WMoRuRh (P4mm, No. 99) (superlattice, 1/1 stacking) was studied in LDA, where its density of states N(E) averaged over approximately E_F ± 0.4 eV equals 0.776 states/eV per atom.
AgCd5 (P4/mmm) was studied in EV93, where its density of states N(E) averaged over approximately E_F ± 0.4 eV equals 0.357 states/eV per atom.
CoRhPt₄ (Cmme, No. 67) (superlattice, 2/2 stacking) was studied in GGA-PBEsol, where its density of states N(E) averaged over approximately E_F ± 0.4 eV equals 1.252 states/eV per atom, its spin polarization near the Fermi level equals -16.13 % and its largest local spin magnetic moment μ_spin equals 2.007 μB.
Within LDA, LaNiSiN (P4/nmm, No. 129) is found to have a density of states N(E) averaged over approximately E_F ± 0.4 eV of 0.465 states/eV per atom.
hcp niobium was studied in r²SCAN, where its density of states N(E) averaged over approximately E_F ± 0.4 eV equals 1.297 states/eV per atom.
Within LDA, MgCdTe2 (P-6m2) (4 + 4 superlattice) is found to have a density of states N(E) averaged over approximately E_F ± 0.4 eV of 0.161 states/eV per atom.
Within r²SCAN, Y₈ON (C2, No. 5) (superlattice, 1/1 stacking) is found to have a density of states N(E) averaged over approximately E_F ± 0.4 eV of 1.255 states/eV per atom.
TaNbPt2Se6Te2 (P3m1) (1 + 1 superlattice) was studied in HSE06+D3(BJ), where its density of states N(E) averaged over approximately E_F ± 0.4 eV equals 0.282 states/eV per atom.
Within LDA, ZrTiPt₂Si₄ (Amm2, No. 38) (superlattice, 1/1 stacking) is found to have a density of states N(E) averaged over approximately E_F ± 0.4 eV of 0.326 states/eV per atom.
Cu₂GeSTe₂ (Imm2, No. 44) was studied in LDA, where its density of states N(E) averaged over approximately E_F ± 0.4 eV equals 0.326 states/eV per atom.
Cs2NiRhS4 (P2/m) (1 + 1 superlattice) was studied in r²SCAN, where its density of states N(E) averaged over approximately E_F ± 0.4 eV equals 0.266 states/eV per atom, its spin polarization near the Fermi level equals 84.71 % and its largest local spin magnetic moment μ_spin equals 0.977 μB.
Within revTPSS, SrPt₃B (P4mm, No. 99) is found to have a density of states N(E) averaged over approximately E_F ± 0.4 eV of 0.359 states/eV per atom.
Within r²SCAN, Fe2CoAl2Ga2 (Cmm2) (2 + 2 superlattice) (remark: doubtful: the average over energy may be far from the value at the Fermi level itself, and can even change the other way) is found to have a density of states N(E) averaged over approximately E_F ± 0.4 eV of 0.596 states/eV per atom.
AlInSe2 (P4/mmm) (1 + 1 superlattice) was studied in rSCAN, where its density of states N(E) averaged over approximately E_F ± 0.4 eV equals 0.411 states/eV per atom.
Within revTPSS, TaNbV₂Cr₂ (P4̄m2, No. 115) (superlattice, 2/2 stacking) is found to have a density of states N(E) averaged over approximately E_F ± 0.4 eV of 0.627 states/eV per atom.
Within HISS, Ni₄AlGaSi₂Ge₄ (P1, No. 1) (superlattice, 1/1 stacking) is found to have a density of states N(E) averaged over approximately E_F ± 0.4 eV of 0.174 states/eV per atom.